DFT results

amorphous SiO2 with 4.1 F per nm², surface O atom (bonded to Si, and to C of the adsorbate; 2.1 Å below the adsorbate-free surface's top heavy atom) beside reacted butanal (inserted into a surface Si-O bond), coverage 0.69 per nm² / HSE06 ΔSCF on r2SCAN+rVV10 geometries (remark: its lab check passed, but had no case like this; one small patch, and a learned potential made the glass; the surface is metastable, as it has a lower form; other products may be lower) / O 1s core-level binding energy (CLBE, from the surface's pre-adsorption vacuum level, aligned to one measured peak): 538.39 eV / XPS chemical shift of O 1s from the substrate component: -0.41 eV